triclinic C12H44Cl6N6O4 (P-1, no. 2) / HSE06 / calculated bandgap 6.73 eV
orthorhombic AgFe(SeO3)2 (Pna21, no. 33) / r2SCAN+U / electron effective mass along the b axis 7.3 mₑ / conduction-band effective mass along c 30 mₑ